First-principles data

a shorted capacitor of tetragonal (P4mm) KNbO3 (001) between Rh-ended RhAl(001) electrodes, 16 cation planes thick, ending in NbO2 below and KO above, CsCl-type RhAl strained to fit the film, abrupt single-domain model, polarized toward the top interface | r2SCAN+rVV10 (remark: not checked against measurements; the electrode is strained by up to 5.6%) | perpendicular strain ε⊥ at the centre of the film, measured from bulk with the same in-plane lattice: -0.1 %